First-principles data

Calculations on lithium interstitial at the 90° Shockley partial in cubic Ge (Fd-3m) (Burgers vector 1/6⟨112⟩, line along ⟨110⟩, glide plane (111), core structure: glide set, with the double-period reconstruction, one defect per 16.1 Å of line) with r2SCAN meta-GGA (remark: this method missed its lab check in Si) yield a dislocation binding energy of the defect with charge +1, positive if attractive of 0.28 eV.
With transition-state theory on r²SCAN+rVV10, we obtain for MoO2Cl2 adsorbed on a full inhibitor layer of aniline (bound by aniline + OH* → C6H6N* + H2O; 2.3 per nm²), less one molecule per cell, on monoclinic ZrO2(-111), hydroxylated (4.5 bridging OH per nm²) (1.33 nm² cell) (remark: not checked against measurements; with estimated vibrations) an Arrhenius activation energy for molecular desorption (400 °C) of 2.09 eV, a log10 of the desorption prefactor of the molecularly adsorbed species in s⁻¹ at 400 °C of 18.7, a log10 of the first-order rate constant for molecular desorption in s⁻¹ at 250 °C of -1.5, a log10 of the first-order rate constant for molecular desorption in s⁻¹ at 400 °C of 3.0 and a log10 of the first-order rate constant for molecular desorption in s⁻¹ at 550 °C of 5.9.
Calculations on Ti adatom on freestanding pristine h-BN monolayer, biaxially stretched by 4% with r²SCAN+rVV10 (remark: this method missed its lab check) yield an adsorption energy at the most stable site, relative to the isolated atom (positive = bound) of 1.05 eV, a transition-state energy for penetration relative to the free atom of 2.17 eV, an energy of the Ti atom at its global minimum site, bulk Ti as reference of 3.83 eV and a transition-state energy of through-layer migration, bulk titanium as reference of 7.04 eV.
With RPBE//rev-vdW-DF2, we obtain for the reaction Ta(NH3)Cl3* → Ta(NH3)Cl2* + Cl* on N-terminated ε-TaN(10-11) a transition-state energy relative to the adsorbed reactant of 0.14 eV.
Calculations on the aqueous cleavage of the Si-As bond of Si(OH)3-AsH2 (a cluster model of arsenic-doped silicon) by water (3 further explicit waters, in pure water, associative path) with r²SCAN-D4/SMD//B3LYP-D4 (remark: this method missed its lab check; in ωB97M-V/SMD it lies below a neighboring minimum, so is no barrier from that side) yield a G_rel of the 1st TS (forming Si–O bond, 25 °C, zero at separated reactants) of 58.0 kJ mol⁻¹ and a free energy at 25 °C of the third activated complex (2 hydrogen transfers) with the separated reactants taken as zero of 47.6 kJ mol⁻¹.
Calculations on randomly placed V atoms on Si sites in VSi2 (P6222) (5.8 per 100 lattice sites, or 9% of the Si sites, atoms at rest, averaged over directions) with r²SCAN + Kubo-Greenwood on PBEsol geometries (remark: not checked against measurements; the host has few or slow carriers, so it may be off severalfold) yield a ρ0 of 169 μΩ·cm and a residual resistivity per unit defect concentration of 29 μΩ cm per % of sites.
With r2SCAN meta-GGA, we obtain for the chlorine interstitial (Cl(i)) in tetragonal Al4Ca (I4/mmm) (remark: not checked against measurements; a host atom left its site as it relaxed; may depend on the cell's size) a relative formation energy of Cl (most stable site = 0) under extreme Al-rich conditions, at which a native defect forms at no energy cost of 1.38 eV, a relative formation energy of Cl (most stable site = 0) under extreme Ca-rich conditions, at which a native defect forms at no energy cost of 1.43 eV and a defect formation energy relative to the lowest-energy Cl site, with chemical potentials halfway between their extremes of 1.07 eV.
Calculations on the reaction O-H* + HfCp(NMe2)3 → O-Hf(NMe2)3* + CpH (HfCp(NMe2)3 = (cyclopentadienyl)tris(dimethylamido)hafnium) on a-SiO2 (4.1 OH/nm²) (1.45 nm² cell) with optB88-vdW//r²SCAN+rVV10 (remark: r2SCAN+rVV10 missed its lab check on barriers; a lower path may exist; one patch of a glass that a learned potential made; the slab has a lower form) yield an energy barrier with respect to the adsorbed state of 1.38 eV and a TS energy relative to separated reactants of -0.14 eV.